{"compound": "Ti2VRh3As3", "space_group": "Imm2", "method": "r²SCAN", "remark": "the magnetic order is undecided", "magnetic moment [μB per atom]": 0.1}
{"compound": "cubic cesium lithium aluminum chloride Cs2LiAlCl6", "space_group": "No. 225", "method": "r2SCAN+rVV10", "magnetic moment [μB per atom]": 0.0}
{"compound": "tetragonal sodium tetrafluoroborate", "space_group": "No. 88", "method": "PBE", "magnetic moment [μB per atom]": 0.0}
{"compound": "tetragonal rubidium lithium manganese oxide RbLiMnO2", "space_group": "No. 115", "method": "r²SCAN", "magnetic moment [μB per atom]": 0.0}
{"compound": "Pa3O5Cl5", "space_group": "Amm2", "method": "r2SCAN+rVV10", "magnetic moment [μB per atom]": 0.0}
{"compound": "tetragonal rubidium iron vanadium oxide RbFeVO4", "space_group": "No. 82", "method": "r²SCAN", "magnetic moment [μB per atom]": 0.0}
{"compound": "monoclinic strontium lead oxide SrPbO2", "space_group": "No. 9", "method": "r2SCAN+rVV10", "magnetic moment [μB per atom]": 0.0}
{"compound": "hexagonal cesium niobium technetium selenide Cs2Nb3Tc3Se6", "space_group": "No. 174", "method": "r2SCAN+rVV10", "magnetic moment [μB per atom]": 0.0}
{"compound": "Cu3Rh4O8", "space_group": "R-3m", "method": "r²SCAN", "remark": "the magnetic order is undecided", "magnetic moment [μB per atom]": 0.1}
{"compound": "YBO2Se", "space_group": "Cmc21", "method": "r²SCAN", "magnetic moment [μB per atom]": 0.0}
{"compound": "tetragonal manganese aluminate", "space_group": "No. 82", "method": "r²SCAN", "magnetic moment [μB per atom]": 0.0}
{"compound": "rhombohedral Y2MgAl3 intermetallic", "space_group": "No. 166", "method": "PBEsol", "magnetic moment [μB per atom]": 0.0}
{"compound": "Li2SnN2", "space_group": "P-3m1", "method": "r²SCAN", "magnetic moment [μB per atom]": 0.0}
{"compound": "cubic praseodymium hexaboride", "space_group": "No. 221", "method": "PBE", "remark": "4f moments left out", "magnetic moment [μB per atom]": 0.0}
{"compound": "orthorhombic actinium titanium oxide Ac2Ti2O7", "space_group": "No. 36", "method": "r²SCAN", "magnetic moment [μB per atom]": 0.0}
{"compound": "monoclinic ferric oxide", "space_group": "No. 5", "method": "PBE", "magnetic moment [μB per atom]": 0.5, "observed": "Fe2O3 (phase not stated): saturation moment per atom = 0.48 μB (saturation moment at 0 K, printed per Fe atom, ferromagnetic form)"}